DFT-r2SCAN gives Cs3RbSe12 (space group P1) a theoretical band gap Eg of 1.2 eV.

HSE12 gives Hf3Zr2S8Te2 (space group Cm) a theoretical band gap Eg of 0.7 eV.